compound & symmetry & case & method & remark & result \\
\hline
Au$_2$Mg$_3$Zr & Pmc2$_1$ & - & DFT-PBEsol & - & formation enthalpy -0.46 eV/atom \\
GeRhTa & Pnma & - & DFT (r2SCAN) & - & unit cell dimension a 6.436 angstrom; b 3.830 angstrom; length of lattice vector c 7.430 angstrom; mass per unit volume 12.93 g/cm3; mean NN distance 2.525 angstrom; separation of the closest pair of atoms 2.441 angstrom \\
(100) CuIn surface & I4/m & 4.7 Å film & hybrid DFT (HSE06) & - & calculated energy band gap 0.00 eV \\
(100) ordered AgTe$_{0.5}$S$_{0.5}$ surface & Cmc2$_1$ & 11.1 Å film & r2SCAN+rVV10 & doubtful: it includes the strain energy of another functional's geometry & surface energy σ 0.44 J/m² \\
(100) LaMg$_2$Zn$_2$ surface & I4/mmm & 8.6 Å film & DFT (LDA) & - & electronic DOS in a window of about ±0.2 eV centered on the Fermi energy 0.849 states/eV per atom \\
B$_2$LaNRh$_2$ & I4/mmm & S$_\text{N}$, 1 in 5 & DFT-PBEsol & - & ΔE$_{sub}$ 1.06 eV \\
BiO$_6$Sr$_3$ & R$\bar{3}$ & neutral Sr$_\text{Bi}$ (site 2 of 2), 40-atom cell, from the pure elements & hybrid DFT (HSE06) & doubtful: it includes the strain energy of another functional's geometry & ΔE$_f$ 4.74 eV \\
(101) scheelite GeHfO$_4$ surface & - & 13.2 Å film & hybrid DFT (HSE06) & - & mean NN distance 1.815 angstrom; extent of the slab's atomic coordinates along the surface normal 12.67 angstrom; separation of the closest pair of atoms 1.715 angstrom \\
ordered HgSe$_{0.5}$S$_{0.5}$ & P2$_1$/m & - & PET-OMat-S+D3(BJ) (machine-learned potential) & - & bulk modulus 22 GPa \\
Cu$_3$Sc$_2$ & I4/mmm & - & hybrid DFT (HSE06) & - & calculated energy band gap 0.00 eV \\
AcAlS3 & C2/m & As substituting for S (next to 2 Al), 1 in 18 & r2SCAN+rVV10 & - & net spin magnetic moment per cell 1 Bohr magnetons; highest spin magnetic moment among all atomic sites 0.337 Bohr magnetons \\
(110) SnTaTi$_2$ surface & P4/mmm & 7.2 Å film & WC & - & vacuum work function 4.49 eV \\
HfS$_4$Sn & P2$_1$/m & - & DFT-PBEsol & - & directional harmonic mean hole mass ⟨1/m$_h$*⟩⁻¹ 0.905 m₀ \\
(101) Ge$_2$LaNi$_4$ surface & I4/mcm & 13.1 Å film & DFT (r2SCAN) & - & vacuum work function 3.56 eV \\
(100) Cu$_2$S$_3$Si surface & Cmc2$_1$ & 5.4 Å film & DFT-PBEsol & - & ionisation energy 5.16 eV \\
(100) Ge$_2$MnRhSr surface & I$\bar{4}$m2 & 4.1 Å film & DFT-PBEsol & - & vacuum work function 3.40 eV \\
MgO$_4$SnZn & Cm & - & r2SCAN50 & - & calculated largest spacing between adjacent energy levels near the Fermi level 5.471 eV; calculated electronic gap between occupied and empty levels 5.471 eV \\
NRhTi$_2$ & R$\bar{3}$m & - & DFT-PBEsol & - & cell volume per atom 12.0 Å^3/atom \\
(11$\bar{2}$0) I$_6$KMnSb surface & P312 & 3.8 Å film & DFT-PBEsol & doubtful: a label or description may not fit the structure that was computed & surface energy σ 0.13 J/m² \\
AlIn$_2$N$_8$Sc$_5$ & C222 & neutral V$_\text{Sc}$ (site 1 of 4), 48-atom cell & DFT (r2SCAN) & doubtful: the moment doesn't fit the electron count, so bands are partly filled on this k-mesh & net spin magnetic moment per cell 1.692 Bohr magnetons; highest spin magnetic moment among all atomic sites 0.234 Bohr magnetons \\
AgTiVZr$_3$ & I4/mmm & - & DFT-PBEsol & doubtful & mass per unit volume 7.060 g/cm3; mean NN distance 2.888 angstrom; unit cell dimension a 4.574 angstrom; length of lattice vector c 21.60 angstrom; average distance between Ti and its 12 nearest neighbours 2.993 angstrom; average distance between V and its 12 nearest neighbours 2.993 angstrom \\
S$_2$SnTe$_2$W & Cm & Sb$_\text{Te}$ (9-fold site), 1 in 12 & rVV10 & - & electronic DOS in a window of about ±0.4 eV centered on the Fermi energy 0.453 states/eV per atom \\
(001) HgPd surface & P2$_1$3 & 13.0 Å film & hybrid DFT (HSE06) & - & vacuum work function 4.40 eV \\
BaPPd & I4$_1$md & - & DFT-PBEsol & - & minimum optical phonon frequency ω$_{min}$ at the Γ point (imaginary modes negative) 83.62 cm⁻¹ \\
LaMgNO & Pca2$_1$ & - & DFT-PBEsol & - & minimum optical phonon frequency ω$_{min}$ at the Γ point (imaginary modes negative) 98.91 cm⁻¹ \\
(100) BiCa$_2$Pd$_2$ surface & C2/c & 14.6 Å film & DFT-PBEsol & - & calculated energy band gap 0.00 eV \\
Pd$_5$ScTe & P4/mmm & - & hybrid DFT (HSE06) & - & electronic DOS in a window of about ±0.4 eV centered on the Fermi energy 0.247 states/eV per atom \\
Al$_3$As$_4$In$_5$Sb$_4$ & R3m & neutral V$_\text{As}$ (site 1 of 4), 48-atom cell & DFT (r2SCAN) & - & calculated electronic gap between occupied and empty levels 0.000 eV \\
(100) Ag$_7$Al surface & I4/mmm & 6.1 Å film & EV93 & - & vacuum work function 3.67 eV \\
Sn3Si2 & Cm & Al substituting for Si (next to 1 Si and 3 Sn), 1 in 12 & DFT-PBEsol & - & ΔE$_{sub}$ 0.15 eV \\
(11$\bar{2}$0) CoCuPdSn surface & P3m1 & 3.9 Å film & DFT-PBEsol & - & vacuum work function 4.44 eV \\
Ag$_7$Au$_2$Ga$_2$ & C2/m & - & DFT-PBEsol & - & electronic DOS in a window of about ±0.4 eV centered on the Fermi energy 0.269 states/eV per atom \\